Calculated properties

hybrid DFT (HSE06) run on indium phosphide, silver in an interstitial position (Ag_i) finished: nearest-neighbor Ag-P distance (charge state +1) = 2.58 Å
DFT (r2SCAN) run on InAl3P4 (space group P-43m), aluminum-site silver (AgAl), chemically ordered alloy (remark: this charge state isn't settled) finished: nearest-neighbor Ag-P distance (charge state 0) = 2.47 Å, magnitude of the Ag displacement from its lattice site for defect charge 0 = 0.03 Å